Computed values

We ran PBEsol on neutral antisite platinum on the hafnium sublattice in tetragonal Al1 Hf1 Pt5 (P4/mmm) (28-atom cell, from the pure elements) and found that its energy of formation is 5.28 eV.